Computed values

When Ni(CH<sub>3</sub>C(O)CHC(CH<sub>2</sub>)O)* → Ni* + CH<sub>3</sub>C(O)CHC(CH<sub>2</sub>)O* on the Al-terminated NiAl(100) surface is calculated with rev-vdW-DF2, the Ni-C separation at the saddle point for the dissociating bond is 3.15 Å, the ν‡ (magnitude of the imaginary frequency, fixed slab) is 75 1/cm, the q<sub>Bader</sub>(ads) at the TS is -4.34 e and the ZPE correction to the forward barrier is 0.00 eV.
We ran rev-vdW-DF2 on the reaction NiCp(NO)* → Ni(NO)* + (Cp)* on Ni-terminated δ-Ni2Si(100) (axes b < a < c) precovered with 4.8 I per nm² (supercell area of 1.05 nm²) (remark: the saddle has no imaginary mode on a rigid slab) and found that its Ni-C separation at the saddle point for the dissociating bond is 2.98 Å, its q<sub>Bader</sub>(ads) at the TS is -0.35 e and its ZPE correction to the forward barrier is 0.00 eV.
We ran rev-vdW-DF2 on the reaction Ni(CH2CHCH2)(Cp)* → Ni(Cp)* + CH2CHCH2* on Si-terminated NiSi2(111) precovered with 7.8 Cl per nm² (supercell area of 1.15 nm²) (remark: the surface itself rearranges; the layer rearranges into a higher form than its reference, and a lower one may exist) and found that its Ni-C separation at the saddle point for the dissociating bond is 2.91 Å, its ν‡ (magnitude of the imaginary frequency, fixed slab) is 76 1/cm, its q<sub>Bader</sub>(ads) at the TS is 0.05 e and its ZPE correction to the forward barrier is -0.03 eV.